DFT results

compound & case & theory & remark & Bader charge on Sc [e] & net Bader charge of all ligands [e] & Δz of the Sc atom (positive outward) [Å] & shortest Sc–surface bond length [Å] & number of bonds still linking the Sc atom to the surface \\
\hline
ScF3(100) (5-fold-coordinated site) & top Sc atom (originally bonded to 5 F) carrying 3 Me2amd (the surface has 3 F fewer; Me2amd = N,N'-dimethylacetamidinate), simulation cell with a 1.62 nm² cross-section parallel to the surface & r²SCAN+rVV10 & a state may be metastable; includes a rearrangement of the surface & 2.06 & -1.68 & 1.79 & 2.12 & 2 \\